First-principles data

triclinic AlKSi2S6 (space group P1) by r2SCAN meta-GGA => calculated density 2.25 g/cm3, energy relative to competing phases 11 meV per atom, energy of cohesion 4.23 eV atom⁻¹
cubic InCsI2 (space group Fm-3m) by r2SCAN+rVV10 => calculated density 5.04 g/cm3, energy of cohesion 2.69 eV atom⁻¹